First-principles data

Formula  Case  Functional  Product Si-H bond length (new bond) [Å]
H-terminated Si(111) (one H per surface Si atom)  etch step (*Si)GeHCl2 → *SiH + GeCl2(g) (GeCl2 leaving), 1.15 nm² slab model  r2SCAN+rVV10  1.50